DFT results

- monoclinic intermetallic Sr₂Ni₂Pd₄Sn (C2): r2SCAN meta-GGA Pd–neighbour distance averaged over the 9 closest atoms 2.823 Å, Ni–neighbour distance averaged over the 9 closest atoms 2.818 Å
- Sr2Ni5PdSn (Cm): r2SCAN meta-GGA Pd–neighbour distance averaged over the 9 closest atoms 2.761 Å, Ni–neighbour distance averaged over the 9 closest atoms 2.735 Å